Computed values

1. ScZrRuIr (space group F-43m, No. 216), W_Sc center, 1 in 8: DFT-r2SCAN a-axis length 6.464 Å, mean distance between the dopant and its 8 nearest neighbours 2.749 Å, lattice volume change on a per-atom basis -0.673 %
2. AgPd₇Al (space group Imm2, No. 44): DFT-PBEsol theoretical electronic band gap 0.00 eV
3. Ti₄SnC₂P (space group P-6m2, No. 187), (11-20) surface plane, 7.9 Å film: DFT-PBEsol E_vac − E_F 3.95 eV
4. ordered Cd₀.₈Zn₀.₂S (space group Imm2, No. 44), (100) surface plane, 8.1 Å film: DFT-PBEsol γ_surf 0.42 J/m²
5. Ba₂SbSnP (space group P2₁/m, No. 11), (100) surface plane, 14.7 Å film: GW (G0W0@r²SCAN) theoretical electronic band gap 1.04 eV
6. La₃Cu₄P₄O₂ (space group I4/mmm, No. 139), Cu_P× center (4-fold site), 26-atom cell, from the pure elements: MACE-MPA-0 (machine-learned potential) defect formation energy 1.72 eV
7. Cr₂Pd₂AgAu₃ (space group Fmmm, No. 69): SevenNet-l3i5 (machine-learned potential) K_0 134 GPa
8. AlB₂N₂P (space group I-4m2, No. 119), (100) surface plane, 5.9 Å film: DFT-HSE06 (remark: doubtful: the cells may differ in a second way, such as a distortion that only some of them made, so their differences needn't come from the stated change) theoretical minimum direct energy gap 2.114 eV
9. hexagonal dilithium peroxide (space group P6₃/mmc, No. 194), W_Li center (site 2 of 2), 1 in 16: DFT-PBEsol (remark: doubtful: the moment doesn't fit the electron count, so bands are partly filled on this k-mesh) total spin moment per cell 0.815 μ_B, highest spin magnetic moment among all atomic sites 0.204 μ_B
10. KLi₂Sb, (010)-oriented film, about 14 Å thick (on the ordered crystal's own axes): WC CBM depth below vacuum 1.99 eV
11. Rb₂ZrCl₂I₄ (space group C2/m, No. 12), (001) surface plane, 19.2 Å film: MS0 E_vac − E_VBM 5.80 eV
12. Sc₃Ta₂NbC₆ (space group C2/m, No. 12), (010) surface plane, 14.3 Å film: MS-PBEl N(E) within ~0.2 eV of E_F 0.229 states/eV per atom
13. Cd3HgZn2Te6 (space group Pm): DFT-HSE06 theoretical largest gap near E_F 1.258 eV, theoretical energy gap between occupied and unoccupied states 1.258 eV
14. Fr₂NiF₄ (space group I4/mmm, No. 139): DFT-PBEsol E_f -2.23 eV per atom
15. A15 Ta₃Sn, W_Ta center, 1 in 24: r²SCAN+SOC (remark: doubtful: it includes the strain energy of another functional's geometry) substitution energy E_sub 0.33 eV
16. Ti₄FeNi (space group Cmmm, No. 65), (010) surface plane, 14.3 Å film: DFT-HSE06 magnetization M 0.43 Bohr magnetons per atom
17. ErTiSi (space group P4/nmm, No. 129): DFT-PBEsol magnetization M 0.89 Bohr magnetons per atom
18. ScPd14Zn (space group P4/mmm): r²SCAN+SOC N(E) within ~0.4 eV of E_F 1.027 states/eV per atom
19. RuCo₂Ni₂Al₅ (space group P4mm, No. 99): DFT-PBEsol N(E) within ~0.2 eV of E_F 0.457 states/eV per atom, spin polarisation in the vicinity of the Fermi level 6.75 %, G_H 103.4 GPa, E_VRH 261.8 GPa, stiffness matrix element C11 270.1 GPa, stiffness matrix element C12 152.0 GPa
20. Cd₃SnTe₄ (space group Pm-3m, No. 221): DFT-PBEsol K_0 55 GPa
21. SrS3 (space group P-421m), (100) surface, 13.3 Å film: mBEEF CBM depth below vacuum 3.78 eV
22. Mg4In3 (space group P63/m), Cu substituting for Mg (next to 9 In and 3 Mg), 1 in 16: r²SCAN+SOC (remark: doubtful: it includes the strain energy of another functional's geometry) substitution energy E_sub 0.64 eV
23. ordered Rb₀.₅Li₀.₅Br (space group Immm, No. 71), (001) surface plane, 7.7 Å film: PBEsol+D3(BJ) E_vac − E_VBM 6.14 eV
24. HfTiFe₂Ir₂Ga₂ (space group P-4m2, No. 115), In_Ga center (site 1 of 2), 1 in 8: DFT-PBEsol N(E) within ~0.4 eV of E_F 0.347 states/eV per atom
25. Y4Sc3InN8 (space group R3m), neutral Cu interstitial, 48-atom cell, from the pure elements: DFT-r2SCAN defect formation energy 4.07 eV
26. In₅Ga₂P₆As (space group R3m, No. 160), Pᵢ× center, 42-atom cell: DFT-PBEsol maximum atomic displacement in the host lattice 0.781 Å
27. Ag₂ZnSiO₄ (space group I-4, No. 82): DFT-r2SCAN hole conductivity effective mass (directional harmonic mean) 2.311 mₑ
28. LuPb₂ (space group I4/mmm, No. 139), (100) surface plane, 11.5 Å film: WC N(E) within ~0.2 eV of E_F 0.883 states/eV per atom
29. Hf₂PtSe₄Te₂ (space group Cm, No. 8): PET-MAD-S 1.6+D3(BJ) (machine-learned potential) E_f -0.97 eV per atom
30. ZrCu₂Ga (space group Fm-3m, No. 225), Si_Ga center, 1 in 8: rev-vdW-DF2 (remark: doubtful: it includes the strain energy of another functional's geometry) substitution energy E_sub 0.56 eV
31. Mg₅In (space group Cmmm, No. 65), Mg_In× center, 36-atom cell, In-rich: GAM (remark: doubtful: it includes the strain energy of another functional's geometry) defect formation energy 0.19 eV
32. Ag5Se (space group P-62m): MS-PBEl N(E) within ~0.4 eV of E_F 0.199 states/eV per atom